[HSE06 hybrid DFT] 4H-SiC (space group P63mc), Gd on C's site, on the 2a site with 4 Si neighbours at a mean 1.89 Å, with the pure elements as reservoirs (remark: an unsure finite-size correction; the guest's 4f shell is frozen; not checked against measurements): formation energy in the +5 charge state with the Fermi level at the valence band maximum = 4.73 eV
[r2SCAN with HSE06 band edges] zinc-blende BP (space group F-43m), O on P's site, in the growth that favours it most, with chemical potentials relative to the elements of -4.06 eV for O and -0.7 eV for P (remark: a lower state may be missing; not checked against measurements): formation energy in the -1 charge state with the Fermi level at the valence band maximum = 6.41 eV
[r2SCAN with HSE06 band edges] anatase TiO2 (space group I41/amd), Ge on Ti's site, in the growth that favours it most, with chemical potentials relative to the elements of -3.25 eV for Ge and -7.8 eV for Ti (remark: not checked against measurements): formation energy in the +2 charge state with the Fermi level at the valence band maximum = -0.70 eV, formation energy in the 0 charge state with the Fermi level at the valence band maximum = 0.33 eV, formation energy for EF in the middle of the band gap = 0.33 eV
[r2SCAN with HSE06 band edges] ZnInGaO4 (IGZO) (space group R3m), Be replacing Ga (Be_Ga), under the most favourable growth conditions for the dopant, Δμ_Be = -4.85 eV and Δμ_Ga = -3.76 eV relative to the elemental phases (remark: not checked against measurements): formation energy in the +1 charge state with the Fermi level at the valence band maximum = 1.73 eV, formation energy in the -1 charge state with the Fermi level at the valence band maximum = 3.44 eV, formation energy for EF in the middle of the band gap = 1.93 eV
[r2SCAN+rVV10 with HSE06 band edges] wurtzite cadmium(II) selenide (space group P63mc), Mo replacing Cd (Mo_Cd), under the most favourable growth conditions for the dopant, Δμ_Mo = 0 eV and Δμ_Cd = -0.32 eV relative to the elemental phases (remark: not checked against measurements): formation energy in the +2 charge state with the Fermi level at the valence band maximum = 0.30 eV, formation energy in the +1 charge state with the Fermi level at the valence band maximum = 1.27 eV, formation energy in the 0 charge state with the Fermi level at the valence band maximum = 2.82 eV, formation energy for EF in the middle of the band gap = 1.88 eV
[r2SCAN with HSE06 band edges] rutile tin(IV) oxide, P replacing O (P_O), under the most favourable growth conditions for the dopant, Δμ_P = -1.71 eV and Δμ_O = -2.81 eV relative to the elemental phases (remark: an unsure finite-size correction; not checked against measurements): formation energy in the +5 charge state with the Fermi level at the valence band maximum = -6.08 eV, formation energy in the +3 charge state with the Fermi level at the valence band maximum = -2.01 eV
[r2SCAN with HSE06 band edges] hafnon (hafnium(IV) silicate), Na interstitial (Na_i), growth conditions chosen to minimise the dopant's formation energy, Na chemical potential -0.84 eV referenced to the element (remark: a lower state may be missing; not checked against measurements): formation energy in the +1 charge state with the Fermi level at the valence band maximum = -1.30 eV, formation energy for EF in the middle of the band gap = 2.32 eV
[r2SCAN with HSE06 band edges] monoclinic zirconium oxide (space group P21/c), Hf replacing Zr (Hf_Zr), under the most favourable growth conditions for the dopant, Δμ_Hf = -0.57 eV and Δμ_Zr = -0.41 eV relative to the elemental phases (remark: not checked against measurements): formation energy in the 0 charge state with the Fermi level at the valence band maximum = 0.01 eV, formation energy for EF in the middle of the band gap = 0.01 eV
[r2SCAN with HSE06 band edges] β-gallia (space group C2/m), Pt interstitial (Pt_i), growth conditions chosen to minimise the dopant's formation energy, Pt chemical potential 0 eV referenced to the element (remark: a lower state may be missing; not checked against measurements): formation energy in the +2 charge state with the Fermi level at the valence band maximum = 0.04 eV, formation energy in the +1 charge state with the Fermi level at the valence band maximum = 2.53 eV, formation energy in the 0 charge state with the Fermi level at the valence band maximum = 4.87 eV, formation energy for EF in the middle of the band gap = 4.23 eV
[r2SCAN+rVV10 with HSE06 band edges] 2H-WSe2 (space group P63/mmc), K on W's site, in the growth that favours it most, with chemical potentials relative to the elements of -2.35 eV for K and -1.76 eV for W (remark: the defect may not keep this charge in a larger cell; an unsure finite-size correction; not checked against measurements): formation energy in the -4 charge state with the Fermi level at the valence band maximum = 10.91 eV
[r2SCAN with HSE06 band edges] α-trisilicon tetranitride (space group P31c), Ce replacing Si (Ce_Si), at the 6c position, 4 × N at ⟨d⟩ = 1.74 Å, under the growth limit most favourable to the dopant (Δμ_Ce = -3.1 eV, Δμ_Si = -1.6 eV, zero = pure element) (remark: not converged with the cell's size; an unsure finite-size correction; not checked against measurements): formation energy in the -3 charge state with the Fermi level at the valence band maximum = 19.02 eV, formation energy in the -4 charge state with the Fermi level at the valence band maximum = 25.61 eV
[r2SCAN with HSE06 band edges] Si2CN4 (silicon carbodiimide nitride) (space group Aea2), As replacing Si (As_Si), growth conditions Δμ_As = 0 eV and Δμ_Si = -2.98 eV, measured from the elemental solids or gases (remark: the host itself is unstable; the chemical potentials are unsure; not checked against measurements): formation energy in the +1 charge state with the Fermi level at the valence band maximum = -0.08 eV, formation energy in the -1 charge state with the Fermi level at the valence band maximum = 4.99 eV, formation energy for EF in the middle of the band gap = 2.10 eV
[r2SCAN with HSE06 band edges] ordered Ge0.25Si0.75 (space group P-4m2), P interstitial (P_i), ordered phase of the alloy, optimal growth conditions for incorporation, P chemical potential -0.36 eV relative to its elemental reference (remark: a lower state may be missing; not checked against measurements): formation energy in the +1 charge state with the Fermi level at the valence band maximum = 3.19 eV, formation energy in the 0 charge state with the Fermi level at the valence band maximum = 3.59 eV, formation energy in the -1 charge state with the Fermi level at the valence band maximum = 4.18 eV, formation energy for EF in the middle of the band gap = 3.59 eV
[r2SCAN with HSE06 band edges] InAl7N8 (space group Cm), Bi on Al's site, an ordered alloy, on the 2a site with 4 N neighbours at a mean 1.91 Å, with chemical potentials relative to the elements of -0.17 eV for Bi and -3.06 eV for Al (remark: not checked against measurements): formation energy in the +2 charge state with the Fermi level at the valence band maximum = 0.24 eV, formation energy in the +1 charge state with the Fermi level at the valence band maximum = 1.73 eV, formation energy in the 0 charge state with the Fermi level at the valence band maximum = 3.99 eV, formation energy in the -1 charge state with the Fermi level at the valence band maximum = 8.51 eV, formation energy for EF in the middle of the band gap = 3.99 eV
[HSE06 hybrid DFT] ordered Hf0.5Zr0.5O2 (space group Cmmm), Si replacing O (Si_O), Wyckoff 4g, CN = 1 (Hf) + 2 (Zr), ⟨d⟩ = 2.10 Å, μ = μ(pure element) for each species (remark: not checked against measurements): formation energy in the +4 charge state with the Fermi level at the valence band maximum = -6.58 eV, formation energy in the 0 charge state with the Fermi level at the valence band maximum = 10.23 eV, formation energy in the -2 charge state with the Fermi level at the valence band maximum = 18.90 eV, formation energy in the -3 charge state with the Fermi level at the valence band maximum = 23.62 eV, formation energy in the -4 charge state with the Fermi level at the valence band maximum = 28.47 eV
[r2SCAN with HSE06 band edges] cuprite dicopper oxide, P replacing O (P_O), under the most favourable growth conditions for the dopant, Δμ_P = -4.59 eV and Δμ_O = -1.57 eV relative to the elemental phases (remark: not converged with the cell's size; not checked against measurements): formation energy in the 0 charge state with the Fermi level at the valence band maximum = 5.48 eV, formation energy in the -1 charge state with the Fermi level at the valence band maximum = 6.62 eV, formation energy for EF in the middle of the band gap = 5.48 eV
[r2SCAN with HSE06 band edges] diamond (carbon), Be on a lattice site (Be_C), under the most favourable growth conditions for the dopant, Δμ_Be = -0.48 eV and Δμ_C = 0.12 eV relative to the elemental phases (remark: an unsure finite-size correction; not checked against measurements): formation energy in the -2 charge state with the Fermi level at the valence band maximum = 9.58 eV, formation energy for EF in the middle of the band gap = 4.29 eV
[r2SCAN with HSE06 band edges] wurtzite gallium mononitride, Au replacing Ga (Au_Ga), under the most favourable growth conditions for the dopant, Δμ_Au = -0.17 eV and Δμ_Ga = -0.27 eV relative to the elemental phases (remark: not checked against measurements): formation energy in the +2 charge state with the Fermi level at the valence band maximum = 5.62 eV, formation energy in the +1 charge state with the Fermi level at the valence band maximum = 5.38 eV, formation energy in the 0 charge state with the Fermi level at the valence band maximum = 6.38 eV, formation energy in the -1 charge state with the Fermi level at the valence band maximum = 8.08 eV, formation energy in the -2 charge state with the Fermi level at the valence band maximum = 10.43 eV, formation energy for EF in the middle of the band gap = 6.38 eV
[r2SCAN with HSE06 band edges] ferroelectric lithium metatantalate, Mo replacing Li (Mo_Li), under the most favourable growth conditions for the dopant, Δμ_Mo = 0 eV and Δμ_Li = -2.26 eV relative to the elemental phases (remark: not checked against measurements): formation energy in the +3 charge state with the Fermi level at the valence band maximum = -9.49 eV, formation energy in the +2 charge state with the Fermi level at the valence band maximum = -6.37 eV, formation energy in the +1 charge state with the Fermi level at the valence band maximum = -2.17 eV, formation energy in the 0 charge state with the Fermi level at the valence band maximum = 2.30 eV, formation energy in the -1 charge state with the Fermi level at the valence band maximum = 6.65 eV
[r2SCAN with HSE06 band edges] w-aluminium nitride, Ti replacing Al (Ti_Al), under the most favourable growth conditions for the dopant, Δμ_Ti = -1.06 eV and Δμ_Al = -0.42 eV relative to the elemental phases (remark: not checked against measurements): formation energy in the +1 charge state with the Fermi level at the valence band maximum = -1.73 eV, formation energy in the 0 charge state with the Fermi level at the valence band maximum = 2.15 eV, formation energy in the -1 charge state with the Fermi level at the valence band maximum = 7.15 eV, formation energy in the -2 charge state with the Fermi level at the valence band maximum = 13.32 eV, formation energy for EF in the middle of the band gap = 1.07 eV
[HSE06 hybrid DFT] YAG (Y3Al5O12) (space group Ia-3d), Ru on Y's site, with the pure elements as reservoirs (remark: a hybrid suits this metal reservoir poorly; not checked against measurements): formation energy in the -2 charge state with the Fermi level at the valence band maximum = 18.09 eV, formation energy in the -3 charge state with the Fermi level at the valence band maximum = 24.18 eV
[r2SCAN with HSE06 band edges + a hydrogenic model with r2SCAN's band mass] FeSi-type RuSi (space group P213), Se on Si's site, in the growth that favours it most, with chemical potentials relative to the elements of -0.78 eV for Se and -1.32 eV for Si (remark: an unsure finite-size correction; not checked against measurements): formation energy in the +1 charge state with the Fermi level at the valence band maximum = 2.01 eV, formation energy in the 0 charge state with the Fermi level at the valence band maximum = 2.74 eV
[r2SCAN with HSE06 band edges] cubic BAs (space group F-43m), Cl on As's site, in the growth that favours it most, with chemical potentials relative to the elements of -1.41 eV for Cl and 0 eV for As (remark: not checked against measurements): formation energy in the +2 charge state with the Fermi level at the valence band maximum = 4.27 eV, formation energy in the +1 charge state with the Fermi level at the valence band maximum = 4.61 eV, formation energy in the -1 charge state with the Fermi level at the valence band maximum = 7.36 eV
[r2SCAN with HSE06 band edges] magnesium aluminium oxide spinel (space group Fd-3m), B interstitial (B_i), growth conditions chosen to minimise the dopant's formation energy, B chemical potential -0.02 eV referenced to the element (remark: a lower state may be missing; an unsure finite-size correction; not checked against measurements): formation energy in the +3 charge state with the Fermi level at the valence band maximum = -7.04 eV, formation energy in the -3 charge state with the Fermi level at the valence band maximum = 27.30 eV, formation energy for EF in the middle of the band gap = 3.73 eV